Calculated properties

Q: What does DFT (r2SCAN) give for Hf substituting for Si (HfSi) in β-silicon nitride [P6_3/m] (ground-state structure at each charge state q) (remark: the supercell may bias an open shell's anisotropy; not checked against measurements)?
A: The lowest principal value of the elastic dipole tensor for q = -1, EF = E_VBM (positive = expansive) is 13.0 eV, the second-largest principal value of the elastic dipole tensor Pij at q = -1 with the Fermi level at the valence band edge (positive sign for expansion) is 25.3 eV and the maximum principal elastic dipole, charge -1, EF − E_VBM = 0 (positive for expansion) is 27.8 eV.

Q: What does hybrid DFT (HSE06) give for Ni substituting for In (NiIn) in bixbyite indium oxide [Ia-3] (ground-state structure at each charge state q) (remark: the supercell may bias an open shell's anisotropy; not checked against measurements)?
A: The lowest principal value of the elastic dipole tensor for q = -1, EF = E_VBM (positive = expansive) is -5.3 eV, the second-largest principal value of the elastic dipole tensor Pij at q = -1 with the Fermi level at the valence band edge (positive sign for expansion) is -5.3 eV and the maximum principal elastic dipole, charge -1, EF − E_VBM = 0 (positive for expansion) is -4.7 eV.

Q: What does DFT (r2SCAN) give for Cl substituting for N (ClN) in α-gallium nitride (ground-state structure at each charge state q) (remark: not checked against measurements)?
A: The lowest principal value of the elastic dipole tensor for q = +2, EF = E_VBM (positive = expansive) is 14.2 eV, the second-largest principal value of the elastic dipole tensor Pij at q = +2 with the Fermi level at the valence band edge (positive sign for expansion) is 20.5 eV and the maximum principal elastic dipole, charge +2, EF − E_VBM = 0 (positive for expansion) is 20.5 eV.

Task: estimate the DD-r²SCAN result for Cr substituting for Si (CrSi) in α-quartz silica (ground-state structure at each charge state q) (remark: the supercell may bias an open shell's anisotropy; not checked against measurements).
Answer: lowest principal value of the elastic dipole tensor for q = -1, EF = E_VBM (positive = expansive) 1.4 eV, second-largest principal value of the elastic dipole tensor Pij at q = -1 with the Fermi level at the valence band edge (positive sign for expansion) 1.8 eV and maximum principal elastic dipole, charge -1, EF − E_VBM = 0 (positive for expansion) 7.7 eV

Task: estimate the DD-r²SCAN result for Ta substituting for Al (TaAl) in wurtzite aluminum nitride [P6_3mc] (ground-state structure at each charge state q) (remark: not checked against measurements).
Answer: lowest eigenvalue of the elastic dipole tensor in charge state 0 (positive for lattice expansion) 4.1 eV, second-largest principal component of the elastic dipole tensor for charge state 0 (positive if the defect expands the lattice) 13.7 eV and elastic dipole tensor, max. principal value (q = 0, > 0 for expansion) 13.7 eV

Task: estimate the DFT (r2SCAN) result for Cd on Cu's site in θ-CuAl2 [I4/mcm] (remark: not checked against measurements).
Answer: lowest eigenvalue of the elastic dipole tensor (positive for lattice expansion) 9.3 eV, second-largest principal component of the elastic dipole tensor (positive if the defect expands the lattice) 9.3 eV and maximum eigenvalue of the elastic dipole tensor Pij (positive = expansive) 11.8 eV

Task: estimate the hybrid DFT (HSE06) result for Ni in an interstitial position (Ni(i)) in beta-gallium oxide [C2/m] (in the lowest-energy configuration along its migration path) (remark: a rival form or path lies close; the supercell may bias an open shell's anisotropy; not checked against measurements).
Answer: lowest principal value of the elastic dipole tensor for q = +1, EF = E_VBM (positive = expansive) 7.7 eV, second-largest principal value of the elastic dipole tensor Pij at q = +1 with the Fermi level at the valence band edge (positive sign for expansion) 12.3 eV and maximum principal elastic dipole, charge +1, EF − E_VBM = 0 (positive for expansion) 15.1 eV

Q: What does DFT (r2SCAN) give for Na in an interstitial position (Na(i)) in cubic yttrium oxide (in the lowest-energy configuration along its migration path) (remark: a rival form or path lies close; not checked against measurements)?
A: The lowest principal value of the elastic dipole tensor for q = +1, EF = E_VBM (positive = expansive) is 6.1 eV, the second-largest principal value of the elastic dipole tensor Pij at q = +1 with the Fermi level at the valence band edge (positive sign for expansion) is 6.1 eV and the maximum principal elastic dipole, charge +1, EF − E_VBM = 0 (positive for expansion) is 6.4 eV.

Task: estimate the RPBE result for the Zn–vacancy pair (ZnAl–VAl) in aluminum [Fm-3m] (in the lowest-energy configuration along its migration path) (remark: a rival form or path lies close; the same calculation in PBEsol missed its lab check).
Answer: lowest eigenvalue of the elastic dipole tensor (positive for lattice expansion) -2.8 eV, second-largest principal component of the elastic dipole tensor (positive if the defect expands the lattice) -2.6 eV and maximum eigenvalue of the elastic dipole tensor Pij (positive = expansive) -2.4 eV

Q: What does DD-r²SCAN give for Ga on As's site in CuAu-I ordered InGaAs2 [P-4m2] (an ordered alloy, in its lowest form at each charge) (remark: not checked against measurements)?
A: The lowest eigenvalue of the elastic dipole tensor in charge state 0 (positive for lattice expansion) is -9.9 eV, the second-largest principal component of the elastic dipole tensor for charge state 0 (positive if the defect expands the lattice) is 5.2 eV and the elastic dipole tensor, max. principal value (q = 0, > 0 for expansion) is 6.6 eV.

Q: What does hybrid DFT (HSE06) give for a B–B defect pair (BC–BC) in 3C-silicon carbide [F-43m] (ground-state structure at each charge state q) (remark: not checked against measurements)?
A: The lowest principal value of the elastic dipole tensor for q = -1, EF = E_VBM (positive = expansive) is 5.9 eV, the second-largest principal value of the elastic dipole tensor Pij at q = -1 with the Fermi level at the valence band edge (positive sign for expansion) is 18.2 eV and the maximum principal elastic dipole, charge -1, EF − E_VBM = 0 (positive for expansion) is 18.3 eV.

Q: What does DD-r²SCAN give for Cr substituting for Ga (CrGa) in IGZO [P2/m] (ordered cation arrangement, most stable geometry at each charge q) (remark: the supercell may bias an open shell's anisotropy; not checked against measurements)?
A: The lowest principal value of the elastic dipole tensor for q = +1, EF = E_VBM (positive = expansive) is -2.0 eV, the second-largest principal value of the elastic dipole tensor Pij at q = +1 with the Fermi level at the valence band edge (positive sign for expansion) is -0.2 eV and the maximum principal elastic dipole, charge +1, EF − E_VBM = 0 (positive for expansion) is 3.5 eV.